Simulation summary

Calculations on Mg2Zn3S3Te2 (space group R3m) (+2% uniaxial strain along [1-100]) with PBEsol yield an E_strain of 1.916 meV/atom and a uniaxial normal stress (compression negative) of 1.291 GPa.

With PBEsol, we obtain for AlPt2MgSr (space group No. 119) a lowest zone-center optical phonon frequency (negative if imaginary) of 91.36 1/cm.